DFT results

Q: What does PBEsol + Boltzmann transport with electron-phonon scattering give for Li2PtGa (F-43m) (remark: the same calculation in r2SCAN missed its lab check on Hall coefficients for a constant mean free path)?
A: The ordinary Hall coefficient R_0 in the weak-field limit at 295 K (negative for electron-like carriers) is 0.729 ×10⁻¹⁰ m³/C and the phonon-limited μ_H(295 K) is 8.8 cm²/(V s).

Q: What does LAK + Boltzmann transport with a constant mean free path give for NiAs-type NiBi (P63/mmc) (r2SCAN structure) (remark: the same calculation in r2SCAN missed its lab check)?
A: The ordinary R_H (B ∥ a, B → 0, 295 K) is -0.465 ×10⁻¹⁰ m³/C, the low-field ordinary Hall coeff. (295 K, B ∥ c, n-type negative) is -1.54 ×10⁻¹⁰ m³/C and the direction-averaged initial slope dρ_H/dB of the ordinary Hall resistivity at 295 K (negative if electron-like) is -0.824 ×10⁻¹⁰ m³/C.

Q: What does HSE06 + Boltzmann transport with a constant relaxation time give for Cu3Sn (P63/mmc) (r2SCAN structure) (remark: the same calculation in r2SCAN missed its lab check on Hall coefficients for a constant mean free path)?
A: The ordinary R_H (B ∥ a, B → 0, 295 K) is 1.15 ×10⁻¹⁰ m³/C, the low-field ordinary Hall coeff. (295 K, B ∥ c, n-type negative) is 0.886 ×10⁻¹⁰ m³/C and the direction-averaged initial slope dρ_H/dB of the ordinary Hall resistivity at 295 K (negative if electron-like) is 1.06 ×10⁻¹⁰ m³/C.

Task: estimate the r²SCAN+SOC + Boltzmann transport with a constant relaxation time result for Ba3Ga2Al3 (P63/mmc) (r2SCAN structure) (remark: the same calculation in r2SCAN missed its lab check on Hall coefficients for a constant mean free path; a component's sign depends on the scattering that is assumed).
Answer: ordinary R_H (B ∥ a, B → 0, 295 K) 5.91 ×10⁻¹⁰ m³/C, low-field ordinary Hall coeff. (295 K, B ∥ c, n-type negative) -6.82 ×10⁻¹⁰ m³/C and direction-averaged initial slope dρ_H/dB of the ordinary Hall resistivity at 295 K (negative if electron-like) 1.67 ×10⁻¹⁰ m³/C

Q: What does LAK + Boltzmann transport with a constant relaxation time give for Pd5GaAs (P4/mmm) (r2SCAN-relaxed structure) (remark: the same calculation in r2SCAN missed its lab check on Hall coefficients for a constant mean free path)?
A: The ordinary R_H (B ∥ a, B → 0, 295 K) is 7.23 ×10⁻¹⁰ m³/C, the low-field ordinary Hall coeff. (295 K, B ∥ c, n-type negative) is 2.69 ×10⁻¹⁰ m³/C and the direction-averaged initial slope dρ_H/dB of the ordinary Hall resistivity at 295 K (negative if electron-like) is 5.72 ×10⁻¹⁰ m³/C.

Q: What does r²SCAN + Boltzmann transport with a constant relaxation time give for AuCu3-type YIn3 (r2SCAN-relaxed structure) (remark: this method missed its lab check on Hall coefficients for a constant mean free path)?
A: The ordinary Hall coefficient R_0 in the weak-field limit at 295 K (negative for electron-like carriers) is -3.53 ×10⁻¹⁰ m³/C.

Q: What does HSE06 + Boltzmann transport with a constant relaxation time give for YNb6Sn6 (P6/mmm) (r2SCAN-relaxed structure) (remark: the same calculation in r2SCAN missed its lab check on Hall coefficients for a constant mean free path)?
A: The ordinary R_H (B ∥ a, B → 0, 295 K) is 10.2 ×10⁻¹⁰ m³/C, the low-field ordinary Hall coeff. (295 K, B ∥ c, n-type negative) is 18.3 ×10⁻¹⁰ m³/C and the direction-averaged initial slope dρ_H/dB of the ordinary Hall resistivity at 295 K (negative if electron-like) is 12.9 ×10⁻¹⁰ m³/C.

Q: What does r²SCAN + Boltzmann transport with a constant relaxation time give for Ca5Au2 (C2/c) (r2SCAN-optimized geometry with lattice parameters b < c < a) (remark: this method missed its lab check on Hall coefficients for a constant mean free path; the mean Hall coefficient's sign depends on the scattering that is assumed)?
A: The direction-averaged initial slope dρ_H/dB of the ordinary Hall resistivity at 295 K (negative if electron-like) is -0.453 ×10⁻¹⁰ m³/C.

Q: What does r²SCAN+SOC + Boltzmann transport with a constant relaxation time give for ScPdSi (Pnma) (r2SCAN-relaxed structure, b < a < c) (remark: the same calculation in r2SCAN missed its lab check on Hall coefficients for a constant mean free path; so anisotropic that a polycrystal's value can lie far from the mean)?
A: The ordinary R_H (B ∥ a, B → 0, 295 K) is 5.28 ×10⁻¹⁰ m³/C, the ordinary R_H at 295 K (H ∥ b, low-field limit, negative if electron-like) is 3.01 ×10⁻¹⁰ m³/C, the low-field ordinary Hall coeff. (295 K, B ∥ c, n-type negative) is 4.68 ×10⁻¹⁰ m³/C and the direction-averaged initial slope dρ_H/dB of the ordinary Hall resistivity at 295 K (negative if electron-like) is 4.32 ×10⁻¹⁰ m³/C.

Task: estimate the r²SCAN + Boltzmann transport with a constant mean free path result for HfRhSn (P-62c) (r2SCAN-relaxed structure) (remark: this method missed its lab check; so anisotropic that a polycrystal's value can lie far from the mean).
Answer: ordinary R_H (B ∥ a, B → 0, 295 K) -4.29 ×10⁻¹⁰ m³/C, low-field ordinary Hall coeff. (295 K, B ∥ c, n-type negative) -31.6 ×10⁻¹⁰ m³/C and direction-averaged initial slope dρ_H/dB of the ordinary Hall resistivity at 295 K (negative if electron-like) -13.4 ×10⁻¹⁰ m³/C

Task: estimate the HSE06 + Boltzmann transport with a constant relaxation time result for SrNi12B6 (R-3m) (r2SCAN structure) (remark: the same calculation in r2SCAN missed its lab check on Hall coefficients for a constant mean free path).
Answer: ordinary R_H (B ∥ a, B → 0, 295 K) -1.16 ×10⁻¹⁰ m³/C, low-field ordinary Hall coeff. (295 K, B ∥ c, n-type negative) -2.38 ×10⁻¹⁰ m³/C and direction-averaged initial slope dρ_H/dB of the ordinary Hall resistivity at 295 K (negative if electron-like) -1.57 ×10⁻¹⁰ m³/C

Task: estimate the PBEsol + Boltzmann transport with a constant mean free path result for Ni5Al3 (Cmmm) (DFT-r2SCAN optimised structure, c_0 < a_0 < b_0) (remark: the same calculation in r2SCAN missed its lab check).
Answer: ordinary R_H (B ∥ a, B → 0, 295 K) -2.80 ×10⁻¹⁰ m³/C, ordinary R_H at 295 K (H ∥ b, low-field limit, negative if electron-like) -3.55 ×10⁻¹⁰ m³/C, low-field ordinary Hall coeff. (295 K, B ∥ c, n-type negative) -2.10 ×10⁻¹⁰ m³/C and direction-averaged initial slope dρ_H/dB of the ordinary Hall resistivity at 295 K (negative if electron-like) -2.82 ×10⁻¹⁰ m³/C

Task: estimate the PBEsol + Boltzmann transport with a constant relaxation time result for LaCuSi (P6_3/mmc) (r2SCAN-relaxed structure) (remark: the same calculation in r2SCAN missed its lab check on Hall coefficients for a constant mean free path; the mean Hall coefficient's sign depends on the scattering that is assumed; so anisotropic that a polycrystal's value can lie far from the mean).
Answer: ordinary R_H (B ∥ a, B → 0, 295 K) 5.46 ×10⁻¹⁰ m³/C, low-field ordinary Hall coeff. (295 K, B ∥ c, n-type negative) 15.6 ×10⁻¹⁰ m³/C and direction-averaged initial slope dρ_H/dB of the ordinary Hall resistivity at 295 K (negative if electron-like) 8.83 ×10⁻¹⁰ m³/C

Task: estimate the LAK + Boltzmann transport with a constant mean free path result for Sr3Hg2 (P4/mbm) (r2SCAN-relaxed structure) (remark: the same calculation in r2SCAN missed its lab check; a lower, magnetic state may exist; the mean Hall coefficient's sign depends on the scattering that is assumed).
Answer: ordinary R_H (B ∥ a, B → 0, 295 K) -4.42 ×10⁻¹⁰ m³/C, low-field ordinary Hall coeff. (295 K, B ∥ c, n-type negative) 4.46 ×10⁻¹⁰ m³/C and direction-averaged initial slope dρ_H/dB of the ordinary Hall resistivity at 295 K (negative if electron-like) -1.46 ×10⁻¹⁰ m³/C

Task: estimate the r²SCAN + Boltzmann transport with a constant relaxation time result for LuAu4 (I4/m) (r2SCAN-relaxed structure) (remark: this method missed its lab check on Hall coefficients for a constant mean free path).
Answer: ordinary R_H (B ∥ a, B → 0, 295 K) 2.09 ×10⁻¹⁰ m³/C, low-field ordinary Hall coeff. (295 K, B ∥ c, n-type negative) -0.980 ×10⁻¹⁰ m³/C and direction-averaged initial slope dρ_H/dB of the ordinary Hall resistivity at 295 K (negative if electron-like) 1.07 ×10⁻¹⁰ m³/C

Q: What does PBEsol + Boltzmann transport with a constant mean free path give for ScSn2 (I4_1/amd) (r2SCAN-relaxed structure) (remark: the same calculation in r2SCAN missed its lab check; so anisotropic that a polycrystal's value can lie far from the mean)?
A: The ordinary R_H (B ∥ a, B → 0, 295 K) is -2.14 ×10⁻¹⁰ m³/C, the low-field ordinary Hall coeff. (295 K, B ∥ c, n-type negative) is -0.799 ×10⁻¹⁰ m³/C and the direction-averaged initial slope dρ_H/dB of the ordinary Hall resistivity at 295 K (negative if electron-like) is -1.69 ×10⁻¹⁰ m³/C.

Q: What does LAK + Boltzmann transport with a constant mean free path give for Ir3Sn7 (Im-3m) (r2SCAN structure) (remark: the same calculation in r2SCAN missed its lab check; its Fermi surface is small, so slight doping could change this greatly)?
A: The ordinary Hall coefficient R_0 in the weak-field limit at 295 K (negative for electron-like carriers) is 629 ×10⁻¹⁰ m³/C.

Task: estimate the LAK + Boltzmann transport with a constant mean free path result for Zr2Al3 (Fdd2) (DFT-r2SCAN optimised structure, c_0 < a_0 < b_0) (remark: the same calculation in r2SCAN missed its lab check; so anisotropic that a polycrystal's value can lie far from the mean).
Answer: ordinary R_H (B ∥ a, B → 0, 295 K) 4.44 ×10⁻¹⁰ m³/C, ordinary R_H at 295 K (H ∥ b, low-field limit, negative if electron-like) 2.46 ×10⁻¹⁰ m³/C, low-field ordinary Hall coeff. (295 K, B ∥ c, n-type negative) 6.51 ×10⁻¹⁰ m³/C and direction-averaged initial slope dρ_H/dB of the ordinary Hall resistivity at 295 K (negative if electron-like) 4.47 ×10⁻¹⁰ m³/C

Task: estimate the LAK + Boltzmann transport with a constant mean free path result for NbIrSi (Pnma) (r2SCAN structure, axes b < a < c) (remark: the same calculation in r2SCAN missed its lab check; a component's sign depends on the scattering that is assumed).
Answer: ordinary R_H (B ∥ a, B → 0, 295 K) 0.468 ×10⁻¹⁰ m³/C, ordinary R_H at 295 K (H ∥ b, low-field limit, negative if electron-like) -0.495 ×10⁻¹⁰ m³/C, low-field ordinary Hall coeff. (295 K, B ∥ c, n-type negative) -11.2 ×10⁻¹⁰ m³/C and direction-averaged initial slope dρ_H/dB of the ordinary Hall resistivity at 295 K (negative if electron-like) -3.74 ×10⁻¹⁰ m³/C

Task: estimate the PBEsol + Boltzmann transport with a constant mean free path result for Pd3Te2 (Cmcm) (crystal structure from r2SCAN, cell edges a, c, b in order of increasing length) (remark: the same calculation in r2SCAN missed its lab check; a component's sign depends on the scattering that is assumed; so anisotropic that a polycrystal's value can lie far from the mean).
Answer: ordinary R_H (B ∥ a, B → 0, 295 K) 2.65 ×10⁻¹⁰ m³/C, ordinary R_H at 295 K (H ∥ b, low-field limit, negative if electron-like) 0.569 ×10⁻¹⁰ m³/C, low-field ordinary Hall coeff. (295 K, B ∥ c, n-type negative) 1.35 ×10⁻¹⁰ m³/C and direction-averaged initial slope dρ_H/dB of the ordinary Hall resistivity at 295 K (negative if electron-like) 1.52 ×10⁻¹⁰ m³/C

Q: What does LAK + Boltzmann transport with a constant mean free path give for La4Al5Br2 (Cmmm) (DFT-r2SCAN optimised structure, c_0 < a_0 < b_0) (remark: the same calculation in r2SCAN missed its lab check; so anisotropic that a polycrystal's value can lie far from the mean)?
A: The ordinary R_H (B ∥ a, B → 0, 295 K) is -11.5 ×10⁻¹⁰ m³/C, the ordinary R_H at 295 K (H ∥ b, low-field limit, negative if electron-like) is -7.80 ×10⁻¹⁰ m³/C, the low-field ordinary Hall coeff. (295 K, B ∥ c, n-type negative) is -12.6 ×10⁻¹⁰ m³/C and the direction-averaged initial slope dρ_H/dB of the ordinary Hall resistivity at 295 K (negative if electron-like) is -10.6 ×10⁻¹⁰ m³/C.

Task: estimate the PBEsol + Boltzmann transport with a constant relaxation time result for Mo3Pt2N (P4132) (r2SCAN structure) (remark: the same calculation in r2SCAN missed its lab check on Hall coefficients for a constant mean free path).
Answer: ordinary Hall coefficient R_0 in the weak-field limit at 295 K (negative for electron-like carriers) -19.3 ×10⁻¹⁰ m³/C

Q: What does r²SCAN + Boltzmann transport with a constant mean free path give for Pd2In (Pnma) (r2SCAN-relaxed structure, b < a < c) (remark: this method missed its lab check; the mean Hall coefficient's sign depends on the scattering that is assumed; the bands' parts of the mean Hall coefficient nearly cancel, so unequal scattering could change even its sign; so anisotropic that a polycrystal's value can lie far from the mean)?
A: The ordinary R_H (B ∥ a, B → 0, 295 K) is 0.748 ×10⁻¹⁰ m³/C, the ordinary R_H at 295 K (H ∥ b, low-field limit, negative if electron-like) is -3.22 ×10⁻¹⁰ m³/C, the low-field ordinary Hall coeff. (295 K, B ∥ c, n-type negative) is 1.42 ×10⁻¹⁰ m³/C and the direction-averaged initial slope dρ_H/dB of the ordinary Hall resistivity at 295 K (negative if electron-like) is -0.349 ×10⁻¹⁰ m³/C.

Q: What does PBEsol + Boltzmann transport with a constant mean free path give for L12 Ni3Ge (Pm-3m) (r2SCAN-relaxed structure) (remark: the same calculation in r2SCAN missed its lab check; the mean Hall coefficient's sign depends on the scattering that is assumed)?
A: The ordinary Hall coefficient R_0 in the weak-field limit at 295 K (negative for electron-like carriers) is 1.13 ×10⁻¹⁰ m³/C.

Q: What does HSE06 + Boltzmann transport with a constant relaxation time give for NaMo6Se8 (R-3) (r2SCAN-relaxed structure) (remark: the same calculation in r2SCAN missed its lab check on Hall coefficients for a constant mean free path)?
A: The ordinary R_H (B ∥ a, B → 0, 295 K) is 24.0 ×10⁻¹⁰ m³/C, the low-field ordinary Hall coeff. (295 K, B ∥ c, n-type negative) is 21.5 ×10⁻¹⁰ m³/C and the direction-averaged initial slope dρ_H/dB of the ordinary Hall resistivity at 295 K (negative if electron-like) is 23.1 ×10⁻¹⁰ m³/C.

Task: estimate the r²SCAN+SOC + Boltzmann transport with a constant relaxation time result for Hf3Ni7 (P-1) (crystal structure from r²SCAN, cell edges a, b, c in order of increasing length) (remark: the same calculation in r2SCAN missed its lab check on Hall coefficients for a constant mean free path).
Answer: direction-averaged initial slope dρ_H/dB of the ordinary Hall resistivity at 295 K (negative if electron-like) 4.45 ×10⁻¹⁰ m³/C

Task: estimate the LAK + Boltzmann transport with a constant mean free path result for pašavaite (Pd3Pb2Te2) (crystal structure from r2SCAN, cell edges a, c, b in order of increasing length) (remark: the same calculation in r2SCAN missed its lab check).
Answer: ordinary R_H (B ∥ a, B → 0, 295 K) 2.25 ×10⁻¹⁰ m³/C, ordinary R_H at 295 K (H ∥ b, low-field limit, negative if electron-like) -6.47 ×10⁻¹⁰ m³/C, low-field ordinary Hall coeff. (295 K, B ∥ c, n-type negative) -6.87 ×10⁻¹⁰ m³/C and direction-averaged initial slope dρ_H/dB of the ordinary Hall resistivity at 295 K (negative if electron-like) -3.69 ×10⁻¹⁰ m³/C

Q: What does r²SCAN + Boltzmann transport with a constant mean free path give for TiCu3 (Pmmn) (r2SCAN structure, axes a < c < b) (remark: this method missed its lab check; the mean Hall coefficient's sign depends on the scattering that is assumed; so anisotropic that a polycrystal's value can lie far from the mean)?
A: The ordinary R_H (B ∥ a, B → 0, 295 K) is -0.113 ×10⁻¹⁰ m³/C, the ordinary R_H at 295 K (H ∥ b, low-field limit, negative if electron-like) is 0.908 ×10⁻¹⁰ m³/C, the low-field ordinary Hall coeff. (295 K, B ∥ c, n-type negative) is 1.31 ×10⁻¹⁰ m³/C and the direction-averaged initial slope dρ_H/dB of the ordinary Hall resistivity at 295 K (negative if electron-like) is 0.703 ×10⁻¹⁰ m³/C.

Task: estimate the r²SCAN + Boltzmann transport with a constant mean free path result for CaZn2Al2 (I4/mmm) (r2SCAN-relaxed structure) (remark: this method missed its lab check).
Answer: ordinary R_H (B ∥ a, B → 0, 295 K) 1.17 ×10⁻¹⁰ m³/C, low-field ordinary Hall coeff. (295 K, B ∥ c, n-type negative) 2.48 ×10⁻¹⁰ m³/C and direction-averaged initial slope dρ_H/dB of the ordinary Hall resistivity at 295 K (negative if electron-like) 1.61 ×10⁻¹⁰ m³/C

Q: What does r²SCAN+SOC + Boltzmann transport with a constant mean free path give for Pt2CdZn (P4/mmm) (r2SCAN-relaxed structure) (remark: the same calculation in r2SCAN missed its lab check)?
A: The ordinary R_H (B ∥ a, B → 0, 295 K) is 0.051 ×10⁻¹⁰ m³/C, the low-field ordinary Hall coeff. (295 K, B ∥ c, n-type negative) is 3.91 ×10⁻¹⁰ m³/C and the direction-averaged initial slope dρ_H/dB of the ordinary Hall resistivity at 295 K (negative if electron-like) is 1.34 ×10⁻¹⁰ m³/C.

Q: What does r²SCAN + Boltzmann transport with a constant mean free path give for Heusler LuCu2In (Fm-3m) (r2SCAN-relaxed structure) (remark: this method missed its lab check; the mean Hall coefficient's sign depends on the scattering that is assumed; the bands' parts of the mean Hall coefficient nearly cancel, so unequal scattering could change even its sign)?
A: The ordinary Hall coefficient R_0 in the weak-field limit at 295 K (negative for electron-like carriers) is 0.905 ×10⁻¹⁰ m³/C.

Task: estimate the HSE06 + Boltzmann transport with a constant relaxation time result for LaNi2Si (R-3m) (r2SCAN-relaxed structure) (remark: the same calculation in r2SCAN missed its lab check on Hall coefficients for a constant mean free path; so anisotropic that a polycrystal's value can lie far from the mean).
Answer: ordinary R_H (B ∥ a, B → 0, 295 K) 1.82 ×10⁻¹⁰ m³/C, low-field ordinary Hall coeff. (295 K, B ∥ c, n-type negative) 3.14 ×10⁻¹⁰ m³/C and direction-averaged initial slope dρ_H/dB of the ordinary Hall resistivity at 295 K (negative if electron-like) 2.26 ×10⁻¹⁰ m³/C